Task: estimate the HSE06 result for Zn3HgS3Se (space group Amm2).
Answer: cell volume per atom 22.2 Å3/atom

Q: What does PBEsol give for TiTa (space group Pmmn) (on the lattice of TiMo)?
A: The electronic DOS in a window of about ±0.2 eV centered on the Fermi energy is 1.473 states/eV per atom, the Voigt–Reuss–Hill shear modulus is 40.34 GPa, the Hill-averaged Young's modulus is 113.6 GPa, the Poisson's ratio from the Hill-averaged bulk and shear moduli is 0.408, the longitudinal wave velocity of the polycrystalline aggregate is 4.634 km/s and the isotropic aggregate V_S is 1.824 km/s.

Task: estimate the HSE06+D3(BJ) result for C8H18N2O4 (space group C2/m) (at 1 GPa) (remark: without LO-TO splitting).
Answer: highest phonon wavenumber at q = 0 (without LO–TO splitting) 3179 cm-1

Q: What does PBEsol give for NbRuCu (space group I4mm)?
A: The E_f is -0.08 eV/atom.

Task: estimate the HSE06 result for Zr2Au4Zn3 (space group C2/m).
Answer: cell volume per atom 17.7 Å3/atom

Q: What does LDA give for Sr3MnBi2O9 (space group P-3m1)?
A: The electronic DOS in a window of about ±0.4 eV centered on the Fermi energy is 0.106 states/eV per atom, the spin polarization ratio near the Fermi energy is 19.65 % and the max. atomic spin moment m_s is 2.836 Bohr magnetons.

Task: estimate the SOGGA result for In4PSb3 (space group I-42m).
Answer: K_0 49 GPa

Q: What does PBEsol give for GaIn3AlN5 (space group R3m) (-0.75% uniaxial strain along [11-20]) (remark: doubtful: the gap is so narrow that the bands may be crossed or inverted)?
A: The calculated lowest direct band-gap energy E_dir is 0.068 eV.